Compound; Symmetry; Case; Method; Remark; Result
gas-phase reaction MoH2Cp2 + Si(OH)(OSiH3)3 → MoH(OSi(OSiH3)3)Cp2 + H2; -; "second reactant: a molecular model of a lone silanol; surface modeled: silica"; transition-state theory with Eckart tunneling on PBE0-D3(BJ)//ωB97X-D3(BJ); not checked against measurements; "log10(k_∞/cm³ molecule⁻¹ s⁻¹) at 100 °C -37.7; log10(k_∞/cm³ molecule⁻¹ s⁻¹) at 200 °C -33.2; log10(k_∞/cm³ molecule⁻¹ s⁻¹) at 300 °C -30.2; log10(k_∞/cm³ molecule⁻¹ s⁻¹) at 400 °C -28.1"
GaAs; F-43m; in shear on (001) along [100], other stresses relaxed; HSE06 on r2SCAN geometries; "the same calculation in r2SCAN missed its lab check; a rough estimate, from a coarse k-mesh"; estimated ideal shear strength (ISS) at the peak strain from r2SCAN 12.5 GPa
the gas-phase dissociation GeEt3⁺ → GeEt2⁺ + C2H5; -; -; ωB97M-V//ωB97X-D3(BJ); not checked against measurements; dissociation energy (T = 0 K) 3.43 eV
reaction MoO(OH)* + H* → MoO* + H2O* on Mo/Si-terminated tetragonal MoSi2(110); -; -; RPBE//rev-vdW-DF2; this method puts whole depositions too far uphill; ΔE of reaction with adsorbates at infinite separation 1.39 eV
amorphous Ta2O5 film with TiN(001) top and bottom electrodes and 5.2 × 10¹⁴ cm⁻² of extra oxygen; -; "O atom (bonded to 2 Ta at 1.81 to 2.03 Å with an angle of 132°; 3.7 Å into the amorphous Ta2O5 from the electrode's outer plane) in a stack"; PBEsol ΔSCF on r2SCAN geometries; "atoms' shifts narrowly missed their lab check; one small model of the interface; the oxide's binding energies are probably too high"; E_B(O 1s) relative to E_F, calibrated to one measured peak 530.04 eV
gas-phase reaction CuCp(PEt3) → CuCp + PEt3; -; -; ωB97M-V//PBE0-D3(BJ); "this method missed its lab check; unsure, as CCSD(T) disagrees"; "bond dissociation enthalpy (BDE) at 298 K 216.7 kJ/mol; Gibbs free energy change of the reaction at 298 K and 1 bar 171 kJ/mol; Gibbs free energy change of the reaction at 500 K and 1 bar 138 kJ/mol; Gibbs free energy change of the reaction at 700 K and 1 bar 104 kJ/mol"
rutile polymorph of TiO2; -; (001) layer locked in plane to the MoO2 lattice, I-4 space group, parent rutile cell with b ≥ a; DFT-LDA; "the same calculation in r2SCAN+rVV10 missed its lab check; r2SCAN+rVV10 missed a lab check of how strain shifts anatase's soft mode; undoped rutile TiO2 comes out much too soft"; "polar soft-mode frequency ω_SM along a 138 cm⁻¹; soft-mode frequency along the b axis 138 cm⁻¹; frequency of the c-polarised soft phonon 200 cm⁻¹; proportion of the ionic dielectric response along a arising from the soft phonon 0.46; soft-mode fraction of the ionic dielectric tensor component ε_ion,bb 0.46; fractional soft-mode contribution to ε_ion along c 0.64"
gas-phase dissociative electron attachment e⁻ + SnH3(NHMe) → SnH2(NHMe)⁻ + H; -; -; ωB97M-V//ωB97X-D3(BJ); not checked against measurements; thermodynamic energy threshold E_thr at 0 K 1.22 eV